Calculations on the (1 1 1) surface of titanium silicide (TiSi₂) in Fddd, no. 70 (outer planes as cut: Ti/Si/Si/Si at depths of 0.0/0.3/1.3/1.5 Å, axes: 4.8 × 8.3 × 8.5 Å) with optB88-vdW//rev-vdW-DF2 (remark: not checked against measurements) yield a work function φ of 3.61 eV. In the lab, TiSi2 (Fddd) shows a work function of 3.95 eV.
With r²SCAN, we obtain for wurtzite GaN co-doped with Ca (16.7% of cation sites) and Ta (8.33% of cation sites) (zero pressure, one Ga₃₆Ca₈Ta₄N₄₈ SQS) (remark: not checked against measurements) a √(C33^D/ρ) of 6.65 km/s.
With r2SCAN+rVV10//rev-vdW-DF2, we obtain for the surface reaction NH₂NH(ads) → NH₂(ads) + NH(ads) on Mo/N-terminated β-Mo₂N(001) (remark: the same calculation in rev-vdW-DF2 missed its lab check) an activation energy (Ea) relative to the adsorbed reactant state of 0.67 eV.
Calculations on the gas-phase dissociative ionization e⁻ + GaEt → Ga + C2H5⁺ + 2 e⁻ with ωB97M-V//ωB97X-D3(BJ) (remark: not checked against measurements) yield a thermochemical onset at 0 K of 10.39 eV.
With r²SCAN, we obtain for an O atom (bonded to 1 In and 3 Zn; to 1 In and 4 Zn without the defect; 2.91 Å from the defect) at an O vacancy holding one H (charge -1; as H on metal; the missing O was bonded to 2 In, 1 Ga and 1 Zn; nearest metals Zn at 1.9 Å, Ga at 2.0 Å, In at 2.1 Å, In at 2.4 Å and Ga at 3.4 Å) in amorphous indium gallium zinc oxide with an atomic ratio of In:Ga:Zn = 3:1:2 (remark: not checked against measurements; a learned potential made the glass; it may ionize in a larger cell; metals trap two of the electrons, and in HSE06 such forms are almost never as stable as charge +1; without the cell's charged background, about 0.2 eV higher per unit of positive charge; with the core hole its sign may differ) a ΔEB(O 1s, initial state) with respect to the pristine-film O average of 0.02 eV and an initial-state contribution to the O 1s binding energy shift, referenced to the same atom with no defect present of 0.15 eV.
Calculations on gaseous B(SH)3⁺ (doublet, cation of: tris(sulfanyl)borane) with ωB97X-D3(BJ) yield a charge on the B atom from Hirshfeld population analysis (HPA) of 0.10 e, a least positive Hirshfeld charge on one sulfanyl ligand of 0.21 e, a most positive Hirshfeld charge on one sulfanyl ligand of 0.35 e, a Hirshfeld Nα − Nβ for the B atom of 0.02, a lowest Hirshfeld spin population on one sulfanyl ligand of -0.01 and a highest Hirshfeld spin population on one sulfanyl ligand of 0.52.
With ωB97M-V//ωB97X-D3(BJ), we obtain for gaseous BMe2(PH3)⁻ (anion of: dimethyl(phosphine)boron) a ground-state 2S + 1 value of 1.
Calculations on the O-site Cl dopant in low-density a-InGaZnO₄ (5.24 g/cc) (in place of an O atom that was bonded to two Zn (1.99, 2.00 Å) and two In (2.05, 2.16 Å)) with DD-PBE0 (remark: a learned potential made the glass; not checked against measurements; one site in one model; includes a lasting rearrangement of the glass) yield a V_O filling energy per ½Cl₂ (charge 0 vacant, +1 occupied, εF at the CBM, negative if energy is released) of -1.49 eV and a V_O filling energy per ½Cl₂ (charge +2 vacant, +1 occupied, εF at the CBM, negative if energy is released) of -3.05 eV.